Computed values

DFT (r2SCAN) predicts that tetragonal Pt2ScMgSr (space group I-4m2) has a heat of formation of -0.99 eV atom⁻¹.
hybrid DFT (HSE06) predicts that rhombohedral InPdAgLa (space group R3m) (remark: doubtful: it includes the strain energy of another functional's geometry) has a heat of formation of -0.66 eV atom⁻¹.
DFT-PBEsol gives tetragonal ZnSrBa2 (space group P4/mmm) a heat of formation of -0.08 eV atom⁻¹.
DFT (r2SCAN) predicts that CuZrGe (space group I4/mmm) has a heat of formation of -0.65 eV atom⁻¹.
DFT-PBEsol gives orthorhombic Y4PSb3 (space group Cmmm) a heat of formation of -1.28 eV atom⁻¹.
DFT-PBEsol gives rhombohedral Ga4HgP4Te (space group R3m) a heat of formation of -0.27 eV atom⁻¹.
AM05 predicts that half-Heusler SnAuSc (space group F-43m) has a heat of formation of -0.80 eV atom⁻¹.
RPA@r²SCAN gives rhombohedral Ca2NH (space group R-3m) a heat of formation of -0.84 eV atom⁻¹.
DFT-PBEsol predicts that BeCu2Br2Cl2 (space group Fmm2) has a heat of formation of -0.78 eV atom⁻¹.
SevenNet-0 (machine-learned potential) predicts that cubic TaZrBa2O6 (space group Fm-3m) has a heat of formation of -3.09 eV atom⁻¹.
rev-vdW-DF2 predicts that orthorhombic In2SrBaN2 (space group Imma) has a heat of formation of -0.52 eV atom⁻¹.
hybrid DFT (HSE06) gives rhombohedral In4MgAs4Se (space group R3m) a heat of formation of -0.54 eV atom⁻¹.
DFT (r2SCAN) gives tetragonal MgGeAs2 (space group I-42d) a heat of formation of -0.36 eV atom⁻¹.
RPA@r²SCAN predicts that tetragonal NiFeZrSi2 (space group I-4m2) has a heat of formation of -0.65 eV atom⁻¹.
hybrid DFT (HSE06) gives orthorhombic NiRuSr (space group Imma) a heat of formation of 0.23 eV atom⁻¹.
rSCAN gives SrAlSi (space group I41md) (remark: doubtful: it includes the strain energy of another functional's geometry) a heat of formation of -0.43 eV atom⁻¹.